Compound, Method, Remark, log10 k_des(200 °C) in s⁻¹, log10 k_des(300 °C) in s⁻¹, log10 k_des(400 °C) in s⁻¹
Mo(110) with adsorbed MoOF₃, detailed balance with unit sticking on RPBE//rev-vdW-DF2, the same calculation in rev-vdW-DF2 missed its lab check on binding energies, -10.7, -5.5, -1.9
MoOBr₄ on tetragonal MoSi₂(112) with Si termination, detailed balance with unit sticking on rev-vdW-DF2, "this method missed its lab check on binding energies; the surface itself rearranges; some starts fell apart, so it may be short-lived", -18.3, -12.1, -7.7
H₂O on a NiSi(010) surface terminated by both Ni and Si atoms (indexed with b < a < c), detailed balance with unit sticking on r2SCAN+rVV10//rev-vdW-DF2, the same calculation in rev-vdW-DF2 missed its lab check on binding energies, 8.1, 9.4, 10.3
CuCl adsorbed on Al-terminated θ-CuAl2(001), detailed balance with unit sticking on rev-vdW-DF2, "this method missed its lab check on binding energies; some starts fell apart, so it may be short-lived", -18.7, -12.7, -8.5